crystal	symmetry	case	functional	result
LiCdBO3 (lithium cadmium borate)	No. 2	(001) face, 16.5 Å film	r2SCAN+D4	computed VBM–CBM gap 3.20 eV
IrAgGe2	No. 31	(100) face, 3.7 Å film	PBEsol	density of states N(E) averaged over approximately EF ± 0.2 eV 0.655 states/eV per atom
Ba3Zn2Pb4	C2/m	-	PET-OMAD-S (machine-learned potential)	Debye temperature derived from elastic moduli 153.8 K
Mo4Se7S	No. 160	-	r2SCAN+rVV10	computed smallest direct gap 1.499 eV